First-principles data

Calculations on CsPO3 (P21/c) with DFT-HSE06 yield a calculated bandgap energy of 7.12 eV.
Calculations on CsLiMgI4 (I-4) with DFT-r2SCAN yield a net spin moment of 0.00 μB per atom.